Computed values

Ag at the Σ7 (0001) twist grain boundary in hcp Ru, solute concentration at the boundary of 1 atom/1.33 nm² by r2SCAN meta-GGA (remark: not checked against measurements) => energy change on moving the solute from a substitutional site in bulk Ru to its most stable site on either fracture surface -1.92 eV